Calculated properties

A neutral native As interstitial in Y4AsSe3 (Pm-3m) (32 atoms per supercell, pure elements as reference) was studied in DFT (PBEsol), where its E_form equals 3.00 eV.